Simulation summary

Task: estimate the HSE result for Si$_{\mathrm{S}}$ in hexagonal CdS (remark: a further charge may be stable).
Answer: maximum stable charge state 4 e and minimum stable charge q$_{min}$ -1 e

Task: estimate the r2SCAN with HSE06 band edges result for Zn$_{\mathrm{Zr}}$ in ordered Hf$_{0.5}$Zr$_{0.5}$O$_{2}$ (P$\bar{1}$, #2) (alloy with ordered site occupancies) (remark: a further charge may be stable).
Answer: maximum stable charge state 0.00 e and minimum stable charge q$_{min}$ -2 e

Task: estimate the DD-RSH-CAM result for Cr$_{\mathrm{Ga}}$ in ordered Ga$_{0.125}$Al$_{0.875}$N (Cm, #8) (alloy with ordered site occupancies) (remark: this method missed its lab check).
Answer: maximum stable charge state 1 e

Task: estimate the HSE result for Si$_{\mathrm{Se}}$ in wurtzite CdSe (P6$_{3}$mc, #186) (remark: a further charge may be stable).
Answer: maximum stable charge state 4 e and minimum stable charge q$_{min}$ -1 e

Q: What does DD-RSH-CAM give for Mn$_{\mathrm{i}}$ in rutile TiO$_{2}$ (P4$_{2}$/mnm, #136) (remark: a lower state may be missing; a further charge may be stable; this method missed its lab check)?
A: The maximum stable charge state is 7 e and the minimum stable charge q$_{min}$ is 0.00 e.

Q: What does HSE give for F on Sb's site in zinc-blende GaSb (F-43m) (remark: a charge may not be stable)?
A: The maximum stable charge state is 2 e.

Q: What does DD-RSH-CAM give for H$_{\mathrm{O}}$ in rhombohedral YOF (remark: the carriers may be the host's own; a further charge may be stable; this method missed its lab check)?
A: The maximum stable charge state is 1 e and the minimum stable charge q$_{min}$ is -1 e.

Task: estimate the HSE result for As$_{\mathrm{Ti}}$ in rhombohedral BaTiO$_{3}$ (R3m, #160) (remark: this method missed its lab check).
Answer: maximum stable charge state 1 e and minimum stable charge q$_{min}$ -1 e

Task: estimate the DD-RSH-CAM result for Cr$_{\mathrm{i}}$ in monoclinic ZrO$_{2}$ (remark: a lower state may be missing; this method missed its lab check).
Answer: maximum stable charge state 4 e and minimum stable charge q$_{min}$ -1 e

Q: What does HSE give for Re$_{\mathrm{Sc}}$ in ordered Sc$_{0.125}$Al$_{0.875}$N (Cm, #8) (alloy with ordered site occupancies) (remark: the carriers may be the host's own; a charge may not be stable)?
A: The maximum stable charge state is 4 e.

Task: estimate the DD-RSH-CAM result for P$_{\mathrm{Sb}}$ in antimonselite (Sb$_{2}$Se$_{3}$) (Wyckoff 4c, CN = 6 (Se), d$_{avg}$ = 2.95 Å) (remark: a charge may not be stable; a further charge may be stable).
Answer: maximum stable charge state 2 e and minimum stable charge q$_{min}$ -2 e

Task: estimate the r2SCAN with HSE06 band edges result for Ta$_{\mathrm{Ge}}$ in ordered Ge$_{0.25}$Si$_{0.75}$ (P$\bar{4}$m2, #115) (alloy with ordered site occupancies) (remark: this method missed its lab check).
Answer: maximum stable charge state 1 e and minimum stable charge q$_{min}$ -1 e

Task: estimate the r2SCAN with HSE06 band edges result for Co$_{\mathrm{C}}$ in 3C-SiC (remark: a further charge may be stable; this method missed its lab check).
Answer: maximum stable charge state 2 e and minimum stable charge q$_{min}$ 0.00 e

Task: estimate the dielectric-dependent range-separated hybrid r2SCAN result for intralayer Co interstitial in free-standing monolayer 1T-SnS$_{2}$ (remark: a further charge may be stable).
Answer: highest stable charge state 2 e and most negative thermodynamically stable charge -1 e

Q: What does r2SCAN with HSE06 band edges give for Ag$_{\mathrm{i}}$ in B-Ta$_{2}$O$_{5}$ (C2/c, #15) (remark: a lower state may be missing; the carriers may be the host's own; a charge may not be stable)?
A: The maximum stable charge state is 5 e.

Q: What does r2SCAN with HSE06 band edges give for substitutional erbium in cubic diamond (C) (remark: this method missed its lab check)?
A: The maximum stable charge state is 2 e and the minimum stable charge q$_{min}$ is -1 e.